| compound | space group | system | functional | strain normal to the (11-20) plane [%] |
|---|---|---|---|---|
| IrCo | R-3m | -2.4% biaxial strain in the (11-20) plane | DFT (PBEsol) | 1.510 |